Sr4PSbICl (P1)
functional: r2SCAN
formation energy: -1.7 eV per atom

ZrVO4 (P2/c), spins ferromagnetic
functional: PBEsol
formation energy: -3.0 eV per atom

Hg3CdS4 (Amm2)
functional: PET-OMAD-S (machine-learned potential)
formation energy: -0.3 eV per atom

AuPd4NiSn2 (Amm2)
functional: MACE-MPA-0 (machine-learned potential)
formation energy: -0.3 eV per atom

MgV2Se4 (C2/m)
functional: PBEsol
formation energy: -0.9 eV per atom

WSTe (P63mc)
functional: r2SCAN+D3(BJ)
formation energy: -0.5 eV per atom

TaCr2B4 (Immm)
functional: RPA@r2SCAN
formation energy: -0.6 eV per atom

Al3Mo5 (Imm2)
functional: PET-OMAD-S (machine-learned potential)
formation energy: 0.0 eV per atom

ZrPt3S8 (P-3m1)
functional: HSE06+D3(BJ)
remark: doubtful: it includes the strain energy of another functional's geometry
formation energy: -0.8 eV per atom

Mo2IrGe2 (P4/mbm)
functional: PBEsol
formation energy: 0.0 eV per atom

La2PtNi3 (R-3m)
functional: PBEsol
formation energy: -0.5 eV per atom

TiAg2Al (P4/mmm)
functional: r2SCAN
formation energy: 0.0 eV per atom

Mn2Co4SiGe (P4/mmm)
functional: optB88-vdW
remark: doubtful: it includes the strain energy of another functional's geometry
formation energy: -0.3 eV per atom

ZrPt2Si2 (I4/mmm)
functional: r2SCAN
formation energy: -0.9 eV per atom

Bi2In2Te3S3 (Pm)
functional: r2SCAN+rVV10
formation energy: -0.4 eV per atom

Mo3Zn (Pm-3n)
functional: PET-OMat-S (machine-learned potential)
formation energy: 0.1 eV per atom